Simulation summary

* Sc3SiS2 in Immm, (001) surface: RPBE (remark: on (001), N next to Sc, H to Sc and Si) RPBE activation energy for NH3 dissociation from the gas phase 0.54 eV, activation barrier Ea for NH3(ads) dissociation calculated with the RPBE functional 1.15 eV, NH3 dissociation TS energy (RPBE) 0.54 eV, final-state energy EFS for NH3 dissociation (adjacent fragments, RPBE) 0.17 eV